DFT results

r2SCAN on r2SCAN+rVV10 geometries gives a C atom (bonded to 3 H and C) of intact adsorbed BuOH on clean TiN(100) (0.86 nm⁻² coverage) a Bader charge on C in the ground state of 0.07 e.
r2SCAN+rVV10 gives the reaction Cl* + H* → HCl(g) (recombinative desorption; both atoms leave one Ge atom) with both atoms from the first of two neighbouring top atoms that aren't dimerised (GeH-Cl and GeH-H) on otherwise H-covered Ge(001)-2×1 (2.56 nm² cell) (remark: not checked against measurements) a reaction energy to the separated products of 1.50 eV, a reaction energy to the adsorbed products, before desorption of 1.29 eV and a desorption energy of the gaseous product of 0.21 eV.
transition-state theory on optB88-vdW//r2SCAN+rVV10 predicts that HfCl4 adsorbed on a full inhibitor layer of CF3COOH (bound by CF3COOH + NH2* → C2O2F3* + NH3; 3.4 per nm²) on NH2/NH-terminated amorphous Si3N4 (4.3 NH2/nm², 4.3 NH/nm²) (surface cell area 1.16 nm²) (remark: not checked against measurements; one patch of a glass that a learned potential made; the slab has a lower form; with estimated vibrations) has a molecular desorption activation energy from the local Arrhenius slope at 250 °C of 1.01 eV, a log10 of the molecular desorption rate constant in s⁻¹ at 150 °C of 6.8, a log10 of the molecular desorption rate constant in s⁻¹ at 250 °C of 9.1 and a log10 of the molecular desorption rate constant in s⁻¹ at 350 °C of 10.7.
ωB97M-V/SMD//B3LYP-D4 with no outer waters gives [Si(C7H4O3)(OH)3]⁻ dissolved in water (trigonal bipyramidal, singlet, ligand bound by 1 carboxyl O and 1 phenolic O; ligand, in any protonation state: salicylate) a Wiberg bond order from Si to the ligand's phenolic O of 0.60, a Si-O(carboxyl) bond order (Wiberg) of 0.45, a smallest Wiberg bond order among the Si–OH bonds of 0.60 and a greatest Wiberg bond index from Si to a hydroxido ligand of 0.70.
transition-state theory on r2SCAN+rVV10 predicts that the reaction [C3H7O]* + HfCl4 → Cl* + [C3H7O]HfCl3* at a full inhibitor layer of isopropanol (bound by iPrOH → C3H7O* + ½ H2; 3.8 per nm²), less one molecule per cell, on clean Ru(0001) surface (10 Pa gas pressure, 1.57 nm² cell) (remark: not checked against measurements; a higher saddle may lie on the way; an unconfirmed saddle; with estimated vibrations) has an Arrhenius activation energy for reaction from the adsorbed state (250 °C) of 0.27 eV, a log10 of the attempt frequency for reaction from the adsorbed state in s⁻¹ at 250 °C of 13.1, a log10 of the surface reaction rate constant relative to the adsorbed state, k in s⁻¹, T = 250 °C of 10.5, a log10 of the reverse rate constant in s⁻¹ at 250 °C of 12.3 and a log10(r_fwd / s⁻¹) per site at 250 °C, reverse reaction neglected of 4.1.
HSE06 ΔSCF on r2SCAN geometries predicts that a Zn atom (neighbours O at 1.87, 1.89 and 1.94 Å; nearest metal Ga at 2.94 Å; 2.23 Å from the defect) at interstitial H (charge +1; as a hydroxyl; nearest metals Zn at 2.2 Å, Zn at 2.5 Å, In at 2.6 Å, In at 2.8 Å and In at 2.8 Å) in amorphous In-Ga-Zn oxide (In:Ga:Zn = 1:1:2) (remark: not checked against measurements; a learned potential made the glass; without the cell's charged background, about 0.2 eV higher per unit of positive charge) has a Zn 2p binding energy relative to the average for zinc in the defect-free film of 0.54 eV.
r2SCAN gives SrAg [Pnma] (r2SCAN structure, axes b < c < a) a Sharvin conductance per unit area through the (001) plane of 0.272 ×10¹⁵ S/m², a Sharvin conductance per unit area through the (100) plane of 0.333 ×10¹⁵ S/m², a Sharvin conductance per unit area through the (010) plane of 0.362 ×10¹⁵ S/m², a Sharvin conductance per unit area through the (110) plane of 0.385 ×10¹⁵ S/m², a Sharvin conductance per unit area through the (101) plane of 0.282 ×10¹⁵ S/m² and a Sharvin conductance per unit area through the (011) plane of 0.341 ×10¹⁵ S/m².
r2SCAN with semicore states predicts that a Zn atom (bonded to 5 O at 1.90 to 2.43 Å) in amorphous 1:4:1 indium-gallium-zinc oxide (quenched sample no. 2, free of defects) (remark: such values missed their lab check; a learned potential made the glass) has a nuclear quadrupole coupling constant C_Q of ⁶⁷Zn of -7.9 MHz.